Compound & Symmetry & System & Theory & Remark & Result \\
\hline
TeSeO$_6$ & R$\bar{3}$, rhombohedral & +2.4% uniaxial strain along [0001], other dimensions held & DFT (PBEsol) & - & min. optical phonon freq. at Γ (imag. as negative) 198.8 cm⁻¹ \\
TaCuNi & P6$_3$/mmc, hexagonal & - & LAK & - & density of states within about 0.2 eV of the Fermi energy 0.655 states/eV per atom \\
MoNiSi2 & P4/nmm & - & PET-OMAD-S (machine-learned potential) & - & incompressibility 197 GPa \\
PtAl$_4$Si & R$\bar{3}$m, rhombohedral & - & rMS-RPBEl & doubtful: it includes the strain energy of another functional's geometry & ΔE$_f$ -0.4 eV atom⁻¹ \\
ZrAuAl & P63/mmc & +1.5% uniaxial strain along [11-20] & hybrid DFT (HSE06) & - & density of states within about 0.2 eV of the Fermi energy 0.526 states/eV per atom; E(ε) − E(0) 2.936 meV per atom; σ (uniaxial, tension positive) 2.767 GPa \\
B2 TiCo & Pm-3m & - & PET-OMat-S (machine-learned potential) & - & average volume per atom 13 Å^3/atom \\
ScBiO4 & C2/c & - & hybrid DFT (HSE06) & - & ΔE$_f$ -1.9 eV atom⁻¹ \\
LiSb$_3$O$_4$Cl$_2$ & Amm2, orthorhombic & +2% biaxial strain in the (100) plane & vdW-DF3-opt2 & - & average volume per atom 17 Å^3/atom \\